Compound, Symmetry, Method, Enthalpy of formation [eV/atom]
rhombohedral Nb3Ni4P4S4, "R3m, rhombohedral", DFT (r2SCAN), -0.77
Zr5Hg4C4, P-3m1, DFT (r2SCAN), -0.68
CrB-type YCo, "Cmcm, orthorhombic", DFT (r2SCAN), -0.10
triclinic BaHf6Ta2Sb4S24, "P-1, triclinic", DFT (r2SCAN), -1.28
orthorhombic NaAlTe2, "Fdd2, orthorhombic", r2SCAN+rVV10, -0.81
RbGeOF, Pna21, hybrid DFT (HSE06), -1.95
rhombohedral Pb8ThZr6TcO24, "R3, rhombohedral", DFT (r2SCAN), -2.56
monoclinic Hf4Zr8C8S5, "Pm, monoclinic", DFT (r2SCAN), -1.36
trigonal NiTiTeO6, "P-31c, trigonal", r2SCAN+U, -1.86
monoclinic Ba2Al2SnGeN6, "P21, monoclinic", hybrid DFT (HSE06), -0.73
Bi4Ti3O12, I-43d, DFT (r2SCAN), -2.26
cubic Cu3Hf2Ta2O12, "Pn-3, cubic", r2SCAN+U, -2.66
orthorhombic Ni3PbSn, "Pnma, orthorhombic", DFT (r2SCAN), -0.04
rhombohedral Mg4Ti3N6, "R3, rhombohedral", DFT (r2SCAN), -1.39
monoclinic Tl3CuBr6, "P21/c, monoclinic", r2SCAN+U+rVV10, -0.73
K4Nb12O19, I4/mmm, DFT (r2SCAN), -2.46
Cu2Si, Immm, DFT (r2SCAN), 0.03
tetragonal BaMg2GaAlN4, "I-4, tetragonal", DFT (r2SCAN), -1.03
triclinic InSi18As6, "P1, triclinic", DFT (r2SCAN), 0.00
Hf5ZrN5, C2/m, DFT (r2SCAN), -1.75
trigonal NaSrAlH2F4, "P3, trigonal", r2SCAN+rVV10, -2.70
NbSbO5, Cc, DFT (r2SCAN), -2.17
tetragonal ZnBeSe2, "I-42d, tetragonal", hybrid DFT (HSE06), -0.89
NiPt4, C2/m, DFT (r2SCAN), -0.08